With LAK on r2SCAN geometries, we obtain for a Ga atom (bonded to 5 O; to 4 O without the defect; 2.67 Å from the defect) at interstitial H (charge +1; as a hydroxyl; nearest metals Ga at 2.2 Å, Ga at 2.4 Å, Ga at 2.7 Å, Ga at 2.7 Å and Ga at 2.8 Å) in amorphous oxide of In and Ga in the atomic ratio 1:2 (remark: such values missed their lab check; a learned potential made the glass; includes a lasting rearrangement of the glass) a quadrupole interaction constant C_Q of the ⁷¹Ga nucleus of 25.8 MHz.
Calculations on an O atom (bonded to 4 Zn; 3.18 Å from the defect) at an O vacancy holding two H (charge +2; as one H on metal and a hydroxyl; the missing O was bonded to 4 Zn; nearest metals Zn at 1.9 Å, Zn at 1.9 Å, Zn at 2.1 Å, Zn at 3.2 Å and Zn at 3.4 Å) in amorphous oxide of In and Zn in the atomic ratio 1:3 with HSE06 on r2SCAN geometries (remark: such values missed their lab check; a learned potential made the glass) yield a nuclear quadrupole coupling constant C_Q of ¹⁷O of -2.82 MHz.
With LAK on r2SCAN geometries, we obtain for an O atom (bonded to 2 In and 2 Ga; 2.70 Å from the defect) at an O vacancy holding one H (charge -1; as H on metal; the missing O was bonded to 1 In and 2 Ga; nearest metals In at 1.5 Å, Ga at 2.1 Å, Ga at 2.1 Å, In at 3.2 Å and Ga at 3.4 Å) in amorphous oxide of In and Ga in the atomic ratio 2:1 (remark: such values missed their lab check; a learned potential made the glass; the structure isn't a minimum in HSE06; it may ionize in a larger cell; metals trap two of the electrons, and in HSE06 such forms are almost never as stable as charge +1) a nuclear quadrupole coupling constant C_Q of ¹⁷O of 1.46 MHz.
Calculations on vacancy-mediated migration of Ta in cubic AlMo₃ (space group Pm-3n, no. 223) (Mo-site substitutional–vacancy pair, vacancy also on the Mo site) with r2SCAN (remark: not checked against measurements; an upper bound; activation energies built on it missed their lab check) yield an energy barrier for migration parallel to [100] of 3.72 eV, an upper bound on the migration barrier for three-dimensional diffusion of 3.79 eV and a peak energy of the highest impurity–vacancy exchange step, measured from the most strongly bound impurity–vacancy pair of 3.55 eV.
With optB86b-vdW on r2SCAN geometries, we obtain for Ga migration by the vacancy mechanism in HfN (space group Fm-3m) (on Hf's site, paired with a vacancy of Hf) (remark: not checked against measurements; activation energies built on it missed their lab check) a barrier to long-range 3D migration of 3.51 eV and a peak energy of the highest impurity–vacancy exchange step, measured from the most strongly bound impurity–vacancy pair of 1.00 eV.
With r2SCAN, we obtain for a Hf substitutional on Al in cubic platinum dialuminide (space group Fm-3m, no. 225) (remark: not checked against measurements) a Hf impurity formation energy, referenced to bulk Hf and bulk Al of 0.39 eV.
Calculations on the band of the Si-C stretch of CH3 bonded to Si (mixed with the rock of CH3 bonded to Si; the higher in wavenumber of 2 such; one mode per cell) at the reacting site after the step SiMe3* → SiMe2* + Me* (earlier: SiMe3(NMe2) dissociates at its bond to NMe2) on Ru(0001) with no preadsorbed species (lateral cell size 1.0 nm²) with rev-vdW-DF2 (remark: such values missed their lab check in r2SCAN+rVV10; the product may have lower forms) yield a band position (harmonic approximation) of 642 cm^-1.
Calculations on a Zn atom (bonded to 4 O; 3.68 Å from the defect) at an O vacancy (charge 0; the missing O was bonded to 4 In; nearest metals In at 1.7 Å, In at 2.4 Å, In at 2.5 Å, In at 2.8 Å and Zn at 3.7 Å) in amorphous oxide of In and Zn in the atomic ratio 2:1 with r2SCAN (remark: not checked against measurements; a learned potential made the glass; includes a lasting rearrangement of the glass; with the core hole its sign may differ) yield an initial-state Zn 1s binding energy relative to the average for zinc in the defect-free film of 0.19 eV and a defect-induced initial-state shift in the Zn 1s binding energy of the same atom of 0.29 eV.
With r2SCAN ΔSCF, we obtain for a Sn substitutional on Zn in cubic zinc(II) selenide (charge 0, atom: Se with 3 Zn at 2.43 Å and 1 Sn at 2.82 Å, 2.8 Å from the defect) (remark: such values missed their lab check, which had only other elements) a Se 3d XPS chemical shift relative to the defect-free host of -0.45 eV, a Se 3d initial-state CLS vs. defect-free bulk of -0.25 eV and a screening contribution to the Se 3d binding-energy shift with respect to the pristine crystal of -0.20 eV.
With DD-PBE0 on HSE06 geometries, we obtain for Al on Si's site next to F on O's site in ZrSiO4 (space group I41/amd) (charge -1, spin 1/2, about Cs symmetry, nucleus: Al with 3 O at 1.70 to 1.71 Å and 1 F at 1.74 Å, part of the defect, 3.86 Å from the atom with the most spin) (remark: the isotropic part lacks core polarization) a ²⁷Al isotropic hyperfine coupling constant of -0.05 MHz and a ²⁷Al anisotropic hyperfine constant b (A∥ = a + 2b) of 0.28 MHz.
With r2SCAN, we obtain for an O atom (bonded to 4 In; 3.70 Å from the defect) at interstitial H (charge +1; as a hydroxyl; nearest metals In at 2.6 Å, In at 2.7 Å, In at 2.7 Å, In at 3.0 Å and In at 3.1 Å) in amorphous mixed oxide of indium, gallium and zinc in the atomic proportions 4:1:1 (remark: such values missed their lab check; a learned potential made the glass) a nuclear quadrupole coupling constant C_Q of ¹⁷O of -3.46 MHz and an EFG asymmetry parameter η of 0.55.
With PBEsol on HSE06 geometries, we obtain for the Ni–Sn complex (Niᵢ–Sn_Si) in c-silicon (charge +1, spin 1/2, about Cs symmetry, nucleus: Si with 4 Si at 2.34 to 2.37 Å, 4.46 Å from the atom with the most spin, mean of 2 alike) (remark: sensitive to the k-mesh; the isotropic part lacks core polarization) an A_iso(²⁹Si) of -2.38 MHz and a ²⁹Si anisotropic hyperfine parameter b (with A∥ = a + 2b) of -2.03 MHz.